DFT results

Task: estimate the r2SCAN on HSE06 geometries result for a nearest-neighbor In_Hf–N_O pair in m-HfO2 (charge -1, spin 1/2, on the O site with 3 Hf at a mean 2.08 Å, about C1 symmetry, nucleus: O with 4 Hf at 2.14 to 2.26 Å, 2.99 Å from the atom with the most spin) (remark: this charge is never the stable one).
Answer: Voronoi atomic spin population ρ 0.015 electrons

Q: What does PBEsol on HSE06 geometries give for Mg on Si's site next to Si on C's site in 4H-SiC [P63mc] (4H polytype, charge +1, spin 1/2, on the hexagonal site of Si and the quasi-cubic site of C, about Cs symmetry, nucleus: Si with 4 C at 1.88 to 1.89 Å, 5.0 Å from the atom with the most spin, mean of 2 alike) (remark: this charge is never the stable one)?
A: The Voronoi atomic spin population ρ is 0.014 electrons.